[r2SCAN+rVV10] CaRu₂O₆ in Imm2: maximum on-site magnetic moment = 1.24 Bohr magnetons, magnetization = 0.00 T, energy of the lowest non-ferromagnetic order relative to the ferromagnetic state = -154.5 meV per magnetic atom
[r2SCAN meta-GGA] CoNiBe₂ in F4̄3m: maximum on-site magnetic moment = 1.62 Bohr magnetons, magnetization = 0.00 T, absolute spin polarisation at the Fermi level = 0.0 %, energy of the lowest non-ferromagnetic order relative to the ferromagnetic state = -17 meV per magnetic atom